Calculated properties

At the PBE level, W [Im-3m] shows an elastic stiffness constant C44 of 143.4 GPa, a Hill-averaged Poisson ratio of 0.290, a polycrystalline longitudinal elastic wave velocity vl of 5.161 km s⁻¹, a polycrystalline transverse sound velocity of 2.806 km s⁻¹ and a Debye temperature ΘD from the average sound velocity of 368.6 K. Measurements on W (Im-3m) find a C44 of 160.7 GPa (single crystal, 300 K, adiabatic), a Poisson's ratio of 0.29 (bcc), a longitudinal speed of sound of 5220 m/s (298 K, annealed), a transverse speed of sound of 2.9 km/s and a Debye temperature of 400 K (bcc). At the PET-OMat-S (machine-learned potential) level, Al1 Cu1 Hf1 Zr1 [F-43m] shows a formation energy of 0.19 eV/atom. According to PET-OMat-S (machine-learned potential), O4 Si1 Te1 [Cmmm] (remark: without LO-TO splitting) has a top zone-centre optical mode of 723 cm^-1. At the AM05 level, Li6CoMnN4 [I222] (+1.5% biaxial strain in the (001) plane, other dimensions held) (remark: doubtful) shows a D(E) averaged from about 0.4 eV below to about 0.4 eV above EF of 0.407 states/eV per atom. At the GFN1-xTB (tight binding) level, Bi3 Sb1 Te6 [Pm] shows an average volume per atom of 30.4 Å³ per atom. According to PBEsol, Ag4 As1 Sb1 Sr1 [R3m] has a D(E) averaged from about 0.2 eV below to about 0.2 eV above EF of 0.152 states/eV per atom. At the PBE+U level, MnO [I-4m2] (-1.5% biaxial strain in the (001) plane) shows a magnetization M of 0.00 μB per atom. According to PBEsol, Li2 Nb1 O6 Ta1 [R3] has a calculated band gap of 3.48 eV.